Simulation summary

Crystal, Case, Functional, Remark, Quadrupole coupling C_Q of ¹⁷O [MHz]
a-InGaZnO4 at a low density of 4.75 g/cm³, "O atom (bonded to 1 In and 2 Ga; 3.91 Å from the defect) at interstitial H (charge -1; as a hydroxyl; nearest metals Zn at 2.5 Å, In at 2.6 Å, Zn at 2.6 Å, In at 3.0 Å and Zn at 3.0 Å)", LAK on r2SCAN geometries, "such values missed their lab check; a learned potential made the glass; it may ionize in a larger cell; metals trap two of the electrons, and in HSE06 such forms are almost never as stable as charge +1", 4.93